PET-OMat-S (machine-learned potential) predicts that Au6SrGe (R-3m) has an elastic constant C44 of 7.03 GPa and a Poisson's ratio (Hill average) of 0.411. MACE-MPA-0+D3(BJ) (machine-learned potential) predicts that Mg2SeI2 (R-3m) has an elastic constant C44 of 10.06 GPa and a Poisson's ratio (Hill average) of 0.251. MACE-MPA-0 (machine-learned potential) predicts that PdNi2Sn4 (R-3m) has an elastic constant C44 of 45.30 GPa, a Poisson's ratio (Hill average) of 0.317, a longitudinal speed of sound in a polycrystal of 4.043 km/s, a transverse speed of sound in a polycrystal of 2.093 km/s and an elastic Debye temperature of 257.7 K. PET-OMat-S (machine-learned potential) predicts that GaInAg2Te4 (I-42m) has an elastic constant C44 of 20.09 GPa, a Poisson's ratio (Hill average) of 0.331, a longitudinal speed of sound in a polycrystal of 3.159 km/s, a transverse speed of sound in a polycrystal of 1.586 km/s and an elastic Debye temperature of 164.5 K. MACE-MPA-0 (machine-learned potential) predicts that Fe5Si (P-3m1) has an elastic constant C44 of 76.34 GPa, a Poisson's ratio (Hill average) of 0.304, a longitudinal speed of sound in a polycrystal of 6.410 km/s, a transverse speed of sound in a polycrystal of 3.404 km/s and an elastic Debye temperature of 502.5 K. PET-OMat-S (machine-learned potential) gives WPdP2 (P63/mmc) an elastic constant C44 of 77.73 GPa, a Poisson's ratio (Hill average) of 0.334, a longitudinal speed of sound in a polycrystal of 5.120 km/s, a transverse speed of sound in a polycrystal of 2.556 km/s and an elastic Debye temperature of 343.2 K. PET-OMAD-S (machine-learned potential) gives SnIr2SrSb (P4/nmm) an elastic constant C44 of 38.31 GPa and a Poisson's ratio (Hill average) of 0.359. PBEsol gives LaBaAsSe (R3m) an elastic constant C44 of 39.49 GPa, a Poisson's ratio (Hill average) of 0.257, a longitudinal speed of sound in a polycrystal of 4.059 km/s, a transverse speed of sound in a polycrystal of 2.322 km/s and an elastic Debye temperature of 242.6 K.